## monoclinic Y6P2SeS3 (C2/m)
r²SCAN results
shear modulus: 58.2 GPa
Young's modulus: 144 GPa
Poisson's ratio: 0.24
ρ_calc: 4.80 g/cc
bulk modulus of elasticity: 90.7 GPa
universal anisotropy index A^U: 0.85